First-principles data

gas-phase abstraction Ru(C6H6)(chd) + O → Ru(cyclo[CH2CHCHCHCHCH])(C6H6) + OH, chd: 1,3-cyclohexadiene by collision theory for hard spheres 5 Å across (remark: not checked against measurements; no saddle was found, and the real rate may be far lower; one step's saddle wasn't found in DFT; the pair may be trapped as a complex) → base-10 logarithm of an upper limit to the limiting high-pressure rate constant k∞ in cm³ molecule⁻¹ s⁻¹ at 100 °C -9.2, base-10 logarithm of an upper limit to the limiting high-pressure rate constant k∞ in cm³ molecule⁻¹ s⁻¹ at 200 °C -9.2, base-10 logarithm of an upper limit to the limiting high-pressure rate constant k∞ in cm³ molecule⁻¹ s⁻¹ at 300 °C -9.2, base-10 logarithm of an upper limit to the limiting high-pressure rate constant k∞ in cm³ molecule⁻¹ s⁻¹ at 400 °C -9.1
gas-phase oxidative addition RhCp(CO) + HBr → RhHCpBr(CO) by collision theory for hard spheres 5 Å across (remark: not checked against measurements; no saddle was found, and the real rate may be far lower; may be far slower at low pressure) → base-10 logarithm of an upper limit to the limiting high-pressure rate constant k∞ in cm³ molecule⁻¹ s⁻¹ at 100 °C -9.5, base-10 logarithm of an upper limit to the limiting high-pressure rate constant k∞ in cm³ molecule⁻¹ s⁻¹ at 200 °C -9.5, base-10 logarithm of an upper limit to the limiting high-pressure rate constant k∞ in cm³ molecule⁻¹ s⁻¹ at 300 °C -9.4, base-10 logarithm of an upper limit to the limiting high-pressure rate constant k∞ in cm³ molecule⁻¹ s⁻¹ at 400 °C -9.4
bimolecular gas-phase exchange Hf(C2H5)2F2 + Zn(C2H5)2 → Hf(C2H5)3F + Zn(C2H5)F by collision-limit rate theory on r2SCAN-D4//ωB97X-D3(BJ) (remark: not checked against measurements; no saddle was found, and the real rate may be far lower; one step's saddle wasn't found in DFT) → base-10 logarithm of an upper limit to the limiting high-pressure rate constant k∞ in cm³ molecule⁻¹ s⁻¹ at 100 °C -27.4, base-10 logarithm of an upper limit to the limiting high-pressure rate constant k∞ in cm³ molecule⁻¹ s⁻¹ at 200 °C -23.7, base-10 logarithm of an upper limit to the limiting high-pressure rate constant k∞ in cm³ molecule⁻¹ s⁻¹ at 300 °C -21.3, base-10 logarithm of an upper limit to the limiting high-pressure rate constant k∞ in cm³ molecule⁻¹ s⁻¹ at 400 °C -19.5
homogeneous gas-phase protolytic reaction between MoOCl3 and H2O2 producing MoO(OOH)Cl2 and HCl by collision-limit rate theory on r2SCAN-D4//ωB97X-D3(BJ) (remark: the same calculation in ωB97M-V missed its lab check on rates; no saddle was found, and the real rate may be far lower; a second search found a slower path, over a saddle) → base-10 logarithm of an upper limit to the limiting high-pressure rate constant k∞ in cm³ molecule⁻¹ s⁻¹ at 100 °C -9.4, base-10 logarithm of an upper limit to the limiting high-pressure rate constant k∞ in cm³ molecule⁻¹ s⁻¹ at 200 °C -9.4, base-10 logarithm of an upper limit to the limiting high-pressure rate constant k∞ in cm³ molecule⁻¹ s⁻¹ at 300 °C -9.5, base-10 logarithm of an upper limit to the limiting high-pressure rate constant k∞ in cm³ molecule⁻¹ s⁻¹ at 400 °C -9.5